Calculated properties

formula & symmetry & system & theory & remark & result \\
\hline
SiC & F-43m & S on C's site at the Si core of the Lomer edge dislocation, Burgers vector 1/2⟨110⟩, line along ⟨110⟩, glide plane (001), core structure: 5/7 ring, one defect per 12.3 Å of line & HSE06 on r²SCAN geometries & not checked against measurements; the crystal between the cell's cores is strongly sheared & most stable charge state at the dislocation core with the Fermi level at mid-gap 2 e; equilibrium charge state q in the bulk for E$_F$ = E$_{VBM}$ + E$_g$/2 2 e; ε(+2/+1) − E$_{VBM}$,bulk at the core 1.90 eV \\
atomic C on the N-terminated ε-TaN(10-11) surface & - & 1.2 × 10¹⁴ C atoms/cm², lowest-energy position & r²SCAN+rVV10 on rescaled rev-vdW-DF2 geometries & the same calculation in rev-vdW-DF2 missed its lab check on pure metals & C adatom binding energy (gas reference: CH$_4$ − 2 H$_2$, exothermic negative) 1.90 eV \\
(111) facet of MgO, hydroxylated to 13.1 bridging OH per nm² & - & C atom (in C5H7O2, which has no bond to the surface; bonded to O and 2 C; one of 2 alike) of reacted acetylacetone (enol) (split into C5H7O2 (with no bond to the surface) and H (on O)), surface concentration Γ = 1.09 nm⁻² & r²SCAN on r²SCAN+rVV10 geometries & other products may be lower; less sure, as electrons probably drifted into a level that the hole pulls down & C Bader charge (core-hole state, incl. hole charge) -0.32 e; adsorbate's uptake of Bader electrons in response to core ionisation (overstates the charge transfer) 0.12 \\
the gas-phase ligand exchange TaCl5 + Ga(CH3)3 → Ta(CH3)Cl4 + Ga(CH3)2Cl & - & - & PW6B95-D3(BJ)//ωB97X-D3(BJ) & not checked against measurements & 298 K reaction enthalpy -20.5 kJ/mol \\
HfZrO$_4$ & Pc & defect pair of titanium on the hafnium site and lanthanum on the hafnium site, polar orthorhombic phase, Hf and Zr in alternate (001) planes, charge 0, spin 1/2, about C1 symmetry, nucleus: Ti with 7 O at 1.86 to 2.40 Å, part of the defect, 2.16 Å from the atom with the most spin & PBEsol on HSE06 geometries & not checked against measurements; a lower, rearranged state exists & e²qQ/h of ⁴⁷Ti 37.8 MHz \\
Si2N2O & Cmc21 & Co on Si's site, charge -1, spin 2, about C1 symmetry & r²SCAN on HSE06 geometries & - & N↑ − N↓ summed over all Co atoms 2.94 electrons; N↑ − N↓ summed over all N atoms 0.73 electrons; N↑ − N↓ summed over all O atoms 0.23 electrons; N↑ − N↓ summed over all Si atoms 0.10 electrons \\
elementary step Pt(CO)* → CO* + Pt* on an Si-terminated PtSi(011) slab (lattice setting b < a < c) carrying 15.8 preadsorbed Si per nm² & - & lateral cell area: 1.58 nm² & rev-vdW-DF2 & this method missed its lab check on clean surfaces' barriers; the surface itself rearranges; the search may have missed a lower arrangement of the layer & energy barrier for the surface reaction from the adsorbed initial state 1.36 eV; activation energy of the reverse reaction from the separately adsorbed products 0.81 eV \\
cubic RhAl & Pm$\bar{3}$m & vacancy-mediated migration of nickel, Rh-site substitutional–vacancy pair, vacancy also on the Rh site & DFT (r2SCAN) & - & Bader charge on Ni at the saddle point -1.38 e; local magnetic moment on Ni in the transition state 0 μ_B; defect relaxation volume in the saddle-point configuration 0.0 Å^3; minimum Ni-Al distance at the transition state 2.51 Å; minimum Ni-Rh distance at the transition state 2.92 Å \\
clean (111)B surface of GaAs with 2×2 reconstruction & - & reaction Sb(CH3)3(g) → Sb(CH3)2* + CH3* (dissociative adsorption) at two atoms of one trimer (bare As and bare As), lateral cell area of 1.66 nm² & r²SCAN+rVV10 & not checked against measurements & ΔE$_{ads}$ before reaction (negative if bound) -0.54 eV; reaction energy at the most stable site found, from separated reactants to product -0.60 eV \\
clean rutile SnO$_2$(110) & - & ordered monolayer of the alcohol C4H10O (R-OH → RO* + H*, R = butyl, H* on a surface anion), 4.66 × 10¹⁴ molecules/cm², 2 per cell & rev-vdW-DF2 & this kind of calculation missed its lab check; sensitive to the slab's thickness; protons moved, so the layer isn't quite the equation's product & molecular layer thickness, taken as the vertical distance from the uncoated surface's top atom to the layer's top atom, H not counted 5.0 Å \\
CdTe & - & defect pair of chlorine on the tellurium site and arsenic on the tellurium site, charge 0, Cs symmetry, further mode above the host's phonon bands: the highest of 3, largest on an As with 4 Cd as neighbours & DFT (r2SCAN) & the structure may be metastable in r2SCAN & harmonic frequency ω 226 cm-1 \\
reaction CH3C(CH2)CH2* → tmm* + H* on Al-terminated Ni2Al3(10-11) & - & tmm: trimethylenemethane & optB88-vdW//rev-vdW-DF2 & not checked against measurements & surface reaction energy ΔE, each adsorbate in its own cell -0.54 eV \\
third transition state in the aqueous cleavage of the Si-O bond of SiF3-OAl(OH)3⁻ (a cluster model of a silicate of Al) by HF2⁻ & - & 3 further explicit waters, etchant at 1 mol/L, associative path; at this point: H transfer & B3LYP-D4/C-PCM & continuum solvation is poor at so high a charge & Si–O_LG distance (LG: leaving group) 1.797 Å; imaginary frequency (absolute value) 558 cm-1 \\
hydrogen-occupied oxygen vacancy (one H) in a-In-Sn-Zn-O, metal atomic ratio In:Sn:Zn = 1:1:1 & - & mean of the values at the individual sites & HSE06 + transition-state theory with r²SCAN prefactors & a learned potential made the glass; not checked against measurements; in r2SCAN it would probably ionise first at some sites & log10 of the hop rate (s⁻¹) for the lowest-barrier jump of metal-bound H to form a hydroxyl, charge state +1, 100 °C -1.7; log10 of the hop rate (s⁻¹) for the lowest-barrier jump of metal-bound H to form a hydroxyl, charge state +1, 250 °C 2.6; log10 of the hop rate (s⁻¹) for the lowest-barrier jump of metal-bound H to form a hydroxyl, charge state +1, 400 °C 5.0 \\
the second intermediate in the aqueous cleavage of the Si-O bond of Si(OH)2F-OH by water (helped by H3PO4) & - & 3 further explicit waters, etchant at 1 mol/L, associative path; at this point: adduct & ωB97M-V/SMD//B3LYP-D4 & - & Si-O Wiberg bond order (bond to the leaving group) 0.65; net atomic charge of the silicon centre from intrinsic atomic orbitals 1.92 e; net atomic charge of the leaving O from IAO population analysis -0.86 e \\
uncovered In$_{0.5}$Ga$_{0.5}$As (110) crystal face & - & etch step *AsH + HCl(g) → Cl (on 1 In) + *AsH-H (HCl splitting its H-Cl bond; once the site has reacted with 1 HCl), 1.46 nm² slab model & RPBE//r²SCAN+rVV10 & not checked against measurements; the alloy is an ordered stand-in & energy of adsorption before reaction (negative = favourable) -0.23 eV; reaction energy from separated reactants to product 0.03 eV \\
N$_2$H$_4$* on (CH$_3$)$_3$CN-precovered Mo(321), 3.0 (CH$_3$)$_3$CN nm⁻² & - & lateral cell area: 1.67 nm² & rev-vdW-DF2 & this method missed its lab check on clean surfaces; the layer has a lower arrangement that the search missed; the search may have missed a lower arrangement of the layer & adsorption energy, with more negative values meaning stronger binding -1.61 eV \\
gas-phase HBr activation by Co(CO)$_2$(NO) through oxidative addition to yield CoHBr(CO)$_2$(NO) & - & - & PW6B95-D3(BJ)//ωB97X-D3(BJ) & the same calculation in ωB97M-V missed its lab check on transition metals' reaction enthalpies; spin-contaminated; the path may end in a higher isomer of the product & 298 K reaction enthalpy -36.5 kJ/mol \\
Ru2Al3 & I4/mmm & Ar trapped at a vacancy of Al, the lowest of the inequivalent Al sites & RPBE on rescaled r²SCAN geometries & not checked against measurements; the small cell strains the interstitial, raising its energy & log₁₀(N$_{vac}$/N$_{host}$) for a trapped Ar fraction of 0.5 at T = 100 °C -71.3; log₁₀(N$_{vac}$/N$_{host}$) for a trapped Ar fraction of 0.5 at T = 400 °C -39.9; log₁₀(N$_{vac}$/N$_{host}$) for a trapped Ar fraction of 0.5 at T = 800 °C -25.3 \\
amorphous InGaZnO_x (In/Ga/Zn molar ratio 2/3/1) & - & Zn atom (bonded to 4 O; 3.44 Å from the defect) at an O vacancy holding two H (charge 0; as two H on metals; the missing O was bonded to 2 In and 1 Ga; nearest metals Ga at 1.8 Å, In at 2.1 Å, In at 2.5 Å, Ga at 3.0 Å and Zn at 3.0 Å) & DFT (r2SCAN) & such values missed their lab check; a learned potential made the glass & zinc-67 quadrupolar coupling C_Q 6.6 MHz; electric field gradient asymmetry parameter 0.62 \\
uncovered (111) face of aluminum & - & surface Al atom (bonded to 6 Al, and to F of the adsorbate; 0.4 Å above the adsorbate-free surface's top heavy atom) beside intact adsorbed WF6, surface concentration Γ = 0.91 nm⁻² & PBEsol ΔSCF on r²SCAN+rVV10 geometries & its lab check passed, but had no case like this; partly dissociated, with a bond stretched by over 18%; at best metastable, as a reacted form is lower & Al 2p3/2 core-level binding energy relative to E$_F$ (calibrated against one experimental peak) 73.22 eV; Al 2p3/2 binding energy shift relative to the substrate peak 0.57 eV \\
In$_2$O$_3$ (amorphous) & - & O atom (bonded to 4 In; 3.40 Å from the defect) at an O vacancy (charge +2; the missing O was bonded to 4 In; nearest metals In at 2.2 Å, In at 2.6 Å, In at 2.7 Å, In at 2.8 Å and In at 3.6 Å) & HSE06 on r²SCAN geometries & such values missed their lab check; a learned potential made the glass; includes a lasting rearrangement of the glass & C_Q(¹⁷O) -2.27 MHz \\
gaseous PtO(OH) & - & name: hydroxooxoplatinum & G0W0@ωB97X-D3(BJ)//ωB97X-D3(BJ) & not checked against measurements & ionisation energy of occupied level 7, counted from the highest, degenerate levels grouped 13.0 eV; ionisation energy of occupied level 8, counted from the highest, degenerate levels grouped 13.4 eV; ionisation energy of occupied level 9, counted from the highest, degenerate levels grouped 13.7 eV; ionisation energy of occupied level 10, counted from the highest, degenerate levels grouped 15.0 eV; ionisation energy of occupied level 11, counted from the highest, degenerate levels grouped 15.1 eV; ionisation energy of occupied level 12, counted from the highest, degenerate levels grouped 15.4 eV \\
gas-phase abstraction Cu(P(CH3)3)Cp + NH2 → Cu(P(CH2)(CH3)2)Cp + NH3 & - & - & ωB97M-V//ωB97X-D3(BJ) & this method missed its lab check on transition metals' reaction enthalpies & 298 K reaction enthalpy -25.5 kJ/mol; reaction free energy ΔG at 100 °C and 1 bar -30.3 kJ/mol; reaction free energy ΔG at 200 °C and 1 bar -31.7 kJ/mol; reaction free energy ΔG at 300 °C and 1 bar -33.1 kJ/mol; reaction free energy ΔG at 400 °C and 1 bar -34.5 kJ/mol \\
single Pt adatom on the uncovered wurtzite ZnO(10$\bar{1}$0) surface & - & - & transition-state theory on rev-vdW-DF2 with r²SCAN+rVV10's prefactor & the same calculation in r2SCAN+rVV10 missed its lab check on barriers; the adatom is metastable, as it's lower once it enters or rearranges the surface & adatom hop rate per path along the second-easiest diffusion direction at 25 °C 2.4e-10 s⁻¹; adatom hop rate per path along the second-easiest diffusion direction at 100 °C 6.3e-06 s⁻¹; adatom hop rate per path along the second-easiest diffusion direction at 250 °C 0.69 s⁻¹; adatom hop rate per path along the second-easiest diffusion direction at 400 °C 430 s⁻¹ \\
reaction HfCpCl3* + H* → HfCpCl2* + HCl* on Hf/N-terminated HfN(100) & - & - & RPBE//rev-vdW-DF2 & freeing the products takes more than this barrier; only an estimate, as no saddle converged; a reactant or product has no intact minimum & activation energy E$_a$ (reference: reactants adsorbed separately) 2.83 eV \\
Si(100)-(2×1):H with H–Si–Si–H dimers & - & O atom (in C5H12CuNO; bonded to C and Cu) of the adsorbed product of the step Si-H* + Cu(dmap)2 → Si-Cu(dmap)* + Hdmap (dmap = 1-dimethylamino-2-propoxo), surface concentration Γ = 0.85 nm⁻² & PBEsol ΔSCF on r²SCAN+rVV10 geometries & its lab check passed, but had no case like this; the product may have lower forms & O 1s BE (vs. E$_{vac}$ of the adsorbate-free surface, one-point calibration to experiment) 534.41 eV \\
(110) MgF$_2$ & - & ligand transfer F* + Si(CH3)3(NMe2) → NMe2* + SiF(CH3)3, which hands NMe2 to a top Mg atom (originally bonded to 5 F), A = 1.58 nm² per surface cell & ωB97M-V//r²SCAN+rVV10 & not checked against measurements & adsorption energy of the reactant in the initial state, negative when bound -1.36 eV; overall reaction energy, separated reactants to separated products 1.37 eV; E(adsorbed products) − E(separated reactants) 0.42 eV; product desorption energy 0.95 eV \\
m-HfO$_2$ & - & defect pair of lanthanum on the hafnium site and carbon on the oxygen site, 4-fold Hf-coordinated O site, mean distance 2.20 Å, total magnetic moment 1 μB for q = 0 and 0 μB for q = -1 & DFT (r2SCAN) & such values missed their lab check & spectral width of the emission at T = 0 K (e⁻ capture, initial q = 0) 0.50 eV \\
CHCHCH on Ni-terminated δ-Ni$_2$Si(100) (b < a < c setting) with 15.3 Si nm⁻² preadsorbed & - & lateral cell area: 1.05 nm² & optB88-vdW//rev-vdW-DF2 & the same calculation in rev-vdW-DF2 missed its lab check on clean surfaces & formation energy relative to CH$_4$(g) and H$_2$(g) 2.92 eV; E$_{ads}$ − E$_{ads}$(clean surface), positive if weaker -0.30 eV \\
reaction [Zr(OH)$_2$(H$_2$O)$_6$]²⁺ + C$_6$H$_5$NO$_2$ ⇌ [Zr(C$_6$H$_4$NO$_2$)(OH)(H$_2$O)$_5$]²⁺ + 2 H$_2$O in aqueous solution & - & ligand, in any protonation state: picolinate & PBE0-D3(BJ)/SMD//B3LYP-D4 with 12 explicit outer waters & not checked against measurements, and ωB97M-V/SMD's mean absolute error on binding constants is 2.5 log units & logarithmic equilibrium constant log K at 25 °C 5.9 \\
a-GaZnO (Ga:Zn = 1:1) & - & O atom (bonded to 1 Ga and 3 Zn at 1.94 to 2.01 Å), melt-quench model no. 7, without defects & HSE06 on r²SCAN geometries & such values missed their lab check; a learned potential made the glass & C_Q(¹⁷O) -2.65 MHz \\